DFT results

crystal & space group & case & method & result \\
\hline
VSnO$_4$ & #65 & start: r²SCAN & spin-polarised G0W0@r2SCAN (with r2SCAN+U's spin-orbit coupling added) & spin–orbit-corrected G₀W₀(r²SCAN) bandgap 1.43 eV; energy separation between spin-up and spin-down conduction band minima from single-shot GW on r2SCAN with SOC 0.70 eV; energy of the lowest unoccupied d level above the conduction band minimum (G0W0 on r2SCAN, with SOC) 0.00 eV \\
PbAl$_2$O$_4$ (lead aluminate) & #40 & - & HSE06 hybrid DFT & computed E$_g$^dir 5.27 eV \\